Crystal; Case; Theory; Remark; Si-N bond length (min) [Å]; Longest Si–N bond length [Å]; Surface–adsorbate Si–N bond length [Å]
Si3N4 (amorphous, 4.3 NH2 + 4.3 NH per nm²); "surface Si atom (bonded to 3 N, and to N of the adsorbate; 1.3 Å below the adsorbate-free surface's top heavy atom) beside intact adsorbed Hf(NMe2)4, coverage 0.86 per nm²"; r2SCAN+rVV10; "one small patch, and a learned potential made the glass; the surface is metastable, as it has a lower form; a bond of the surface opens"; 1.70; 1.76; 1.83